compound  space group  functional  result
GdPSeS₃  P1̄, #2  r2SCAN+rVV10  magnetic moment 0.00 μB per atom
Sc₅Pd₂  Ibam, #72  r2SCAN meta-GGA  resistivity times mean free path along worst axis 38.7 ×10⁻¹⁶ Ω m²
LiCoRhF6  P42nm  r2SCAN+U  volume 11.2 Å³ per atom
LaZnGa₂  Pnma, #62  r2SCAN meta-GGA  states at the Fermi level per eV per atom of its element (La 5d) 0.65; states at the Fermi level per eV per atom of its element (La 4f) 0.082; states at the Fermi level per eV per atom of its element (Zn 3d) 0.012; states at the Fermi level per eV per atom of its element (Ga 4s) 0.024; states at the Fermi level per eV per atom of its element (Ga 4p) 0.28
AgMnS₂  Cm, #8  r2SCAN meta-GGA  field gradient Vzz (Ag) -11.6 ×10²¹ V/m²; field gradient's asymmetry (Ag) 0.79; field gradient Vzz (Mn) 0.42 ×10²¹ V/m²; field gradient's asymmetry (Mn) 0.66; quadrupole coupling size (Mn) 3.38 MHz; highest NQR line (Mn) 0.947 MHz
CrRhGa₂  Fm3̄m, #225  r2SCAN meta-GGA  electrons per atom (filled shells, Cr 3d) 5.1; band centre from the Fermi level (filled shells, Cr 3d) -2.60 eV; electrons per atom (filled shells, Rh 4d) 8.4; band centre from the Fermi level (filled shells, Rh 4d) -3.29 eV; electrons per atom (filled shells, Ga 4s) 1.0; band centre from the Fermi level (filled shells, Ga 4s) -7.96 eV
Mg₄Au₅In  P4/mmm, #123  r2SCAN meta-GGA  volume 18.0 Å³ per atom
Ni₂GaSi₃  C222₁, #20  r2SCAN meta-GGA  mean Bader basin volume (Ni) 12.4 Å³; mean Bader basin volume (Ga) 12.3 Å³; mean Bader basin volume (Si) 13.6 Å³